First-principles data

BiGaPd5 [P4/mmm]
functional: r²SCAN
electrons per atom (filled shells, Bi 6s): 1.7
band centre from the Fermi level (filled shells, Bi 6s): -11.70 eV
electrons per atom (filled shells, Bi 6p): 3.2
band centre from the Fermi level (filled shells, Bi 6p): -3.64 eV

HfSrAs2 [R-3m]
functional: r²SCAN
electrons per atom (filled shells, Hf 5d): 2.7
electrons per atom (filled shells, As 4s): 1.6
band centre from the Fermi level (filled shells, As 4s): -10.56 eV
electrons per atom (filled shells, As 4p): 4.3
band centre from the Fermi level (filled shells, As 4p): -2.49 eV

MnTi3 [P4/mmm]
functional: r²SCAN
electrons per atom (filled shells, Ti 3d): 3.0
band centre from the Fermi level (filled shells, Ti 3d): -1.36 eV
electrons per atom (filled shells, Mn 3d): 6.1
band centre from the Fermi level (filled shells, Mn 3d): -1.39 eV

MoInCa2O6 [P21/c]
functional: r2SCAN+U
electrons per atom (filled shells, In 5s): 0.5
band centre from the valence band top (filled shells, In 5s): -6.62 eV
electrons per atom (filled shells, In 5p): 0.7
band centre from the valence band top (filled shells, In 5p): -4.80 eV
electrons per atom (filled shells, Mo 4d): 3.5
band centre from the valence band top (filled shells, Mo 4d): -4.81 eV

Cu2BaAs2 [P4/nmm]
functional: r²SCAN
electrons per atom (filled shells, Ba 5p): 6.0
band centre from the Fermi level (filled shells, Ba 5p): -13.15 eV
electrons per atom (filled shells, Cu 3d): 9.7
band centre from the Fermi level (filled shells, Cu 3d): -2.89 eV
electrons per atom (filled shells, As 4s): 1.8
band centre from the Fermi level (filled shells, As 4s): -10.83 eV

ZrTi2Ni4P4 [Pm]
functional: r²SCAN
electrons per atom (filled shells, Zr 4d): 3.2
band centre from the Fermi level (filled shells, Zr 4d): -3.45 eV
electrons per atom (filled shells, Ti 3d): 3.0
band centre from the Fermi level (filled shells, Ti 3d): -2.57 eV
electrons per atom (filled shells, Ni 3d): 8.9
band centre from the Fermi level (filled shells, Ni 3d): -2.65 eV

C18H12CuIN6S2 [P-1]
functional: r2SCAN+rVV10
electrons per atom (filled shells, Cu 3d): 9.7
band centre from the valence band top (filled shells, Cu 3d): -0.95 eV
electrons per atom (filled shells, C 2p): 2.4
band centre from the valence band top (filled shells, C 2p): -6.32 eV
electrons per atom (filled shells, N 2p): 3.3
band centre from the valence band top (filled shells, N 2p): -5.05 eV

MnHPO3 [P21/c]
functional: r2SCAN+U
electrons per atom (filled shells, O 2p): 5.1
band centre from the valence band top (filled shells, O 2p): -3.97 eV

La2SF4 [R-3m]
functional: r²SCAN
electrons per atom (filled shells, La 5d): 1.1
band centre from the valence band top (filled shells, La 5d): -3.81 eV
electrons per atom (filled shells, La 4f): 0.2
band centre from the valence band top (filled shells, La 4f): -3.16 eV
electrons per atom (filled shells, S 3p): 4.8
band centre from the valence band top (filled shells, S 3p): -0.66 eV

AcZn3Rb2F12 [R-3m]
functional: r²SCAN
electrons per atom (filled shells, Ac 5f): 0.4
band centre from the Fermi level (filled shells, Ac 5f): -2.64 eV
electrons per atom (filled shells, F 2p): 5.7
band centre from the Fermi level (filled shells, F 2p): -2.32 eV

C38H18O12S2 [P-1]
functional: r2SCAN+rVV10
electrons per atom (filled shells, C 2p): 2.6
band centre from the valence band top (filled shells, C 2p): -5.20 eV
electrons per atom (filled shells, H 1s): 0.7
band centre from the valence band top (filled shells, H 1s): -5.80 eV
electrons per atom (filled shells, O 2p): 4.4
band centre from the valence band top (filled shells, O 2p): -3.91 eV

C12H8Cl2N2O2Os [Pc]
functional: r2SCAN+rVV10
electrons per atom (filled shells, C 2p): 2.5
band centre from the valence band top (filled shells, C 2p): -5.44 eV
electrons per atom (filled shells, O 2p): 4.4
band centre from the valence band top (filled shells, O 2p): -6.30 eV
electrons per atom (filled shells, Cl 3p): 5.5
band centre from the valence band top (filled shells, Cl 3p): -2.00 eV

MoCa6O8 [I4/mmm]
functional: r2SCAN+U
electrons per atom (filled shells, Mo 4d): 3.8
band centre from the valence band top (filled shells, Mo 4d): -3.60 eV
electrons per atom (filled shells, O 2p): 5.3
band centre from the valence band top (filled shells, O 2p): -3.01 eV

FeTa2F12 [P-1]
functional: r2SCAN+U+rVV10
electrons per atom (filled shells, Fe 3d): 6.1
band centre from the valence band top (filled shells, Fe 3d): -3.24 eV
electrons per atom (filled shells, Ta 5d): 2.0
band centre from the valence band top (filled shells, Ta 5d): -6.69 eV
electrons per atom (filled shells, F 2p): 5.5
band centre from the valence band top (filled shells, F 2p): -5.30 eV

GaScCu2O4 [P-3m1]
functional: r²SCAN
electrons per atom (filled shells, Ga 4p): 0.8
band centre from the valence band top (filled shells, Ga 4p): -5.37 eV
electrons per atom (filled shells, O 2p): 5.0
band centre from the valence band top (filled shells, O 2p): -4.53 eV

Al7Ga12Mg [R-3]
functional: r²SCAN
electrons per atom (filled shells, Ga 4s): 1.2
band centre from the Fermi level (filled shells, Ga 4s): -5.58 eV
electrons per atom (filled shells, Ga 4p): 1.9
band centre from the Fermi level (filled shells, Ga 4p): -3.97 eV
electrons per atom (filled shells, Al 3p): 2.0
band centre from the Fermi level (filled shells, Al 3p): -4.54 eV